| formula | symmetry | case | theory | remark | result |
|---|---|---|---|---|---|
| CaAgAu2Ga2 | P-3m1 | (0001) surface, ending in AuGa over Ag and, on the other side, ending in Ca over AuGa | r2SCAN | - | surface energy γ̄ (mean of top and bottom surfaces) 0.92 J/m2; mean direction-averaged surface stress (tensile positive) 0.1 N/m |
| diamond-cubic C | - | interstitial S (S_i) diffusion, q = 0 | r2SCAN | - | migration barrier in all three dimensions 3.99 eV |
| Na3In(PO4)2(001) slab | #12 | a half layer of Na termination above O | r2SCAN | - | surface energy γ 0.61 J/m2 |
| double perovskite Sr2CdTeO6 | - | Sr vacancy diffusion, ion charge: 2, path: the easiest | HSE06 on a learned potential's paths | - | barrier height for migration 2.53 eV |
| V2WO8(010) slab | #8 | V2WO8 termination above V2WO8, from the bulk band edges | r2SCAN | - | E_vac − E_VBM 7.99 eV |
| Zn3V4(PO4)6(01-1) slab | #2 | O termination above Zn, O, 2 O, P, VO2, PO, 2 O, V, PO2, ZnO and O and, on the other side, 2 O termination above P, VO2, PO, 2 O, V, PO2, ZnO and O | r2SCAN+U | - | surface energy γ̄ (mean of top and bottom surfaces) 1.16 J/m2; energy of occupied surface states above the valence band maximum 0.19 eV; lowest empty surface level below the bottom of the conduction band 0.41 eV; mean direction-averaged surface stress (tensile positive) 0.1 N/m |
| TiP2O6F2 | #147 | - | r2SCAN+rVV10 | - | calculated min. direct gap 3.69 eV |
| α-GaPO4 | P3121 | interstitial Li, in the growth that favours it most | r2SCAN with HSE06 band edges | further charges may be stable | midgap formation energy 0.03 eV |
| PuSnCl5 | #11 | - | r2SCAN+rVV10 | - | E_exf 13.5 meV Å⁻²; layer exfoliation energy (ΔE_exf) 60 meV per atom; ionization potential of the 2D sheet 6.27 eV |
| In7Se10(11-20) slab | #155 | 2 Se termination above 2 In, from the bulk band edges | r2SCAN+rVV10 | - | electron affinity (EA) 4.83 eV |
| Pt7Zn12(010) slab | #55 | PtZn termination above Zn | r2SCAN | - | Δz of surface Zn (positive away from the slab center) 0.03 angstrom; Δz of surface Pt (positive away from the slab center) -0.18 angstrom |
| LaV3O9 | #11 | Tb at the La position, growth conditions giving the lowest defect formation energy | r2SCAN with HSE06 band edges | further charges may be stable | defect formation energy at the valence band maximum (q = 0) 0.70 eV |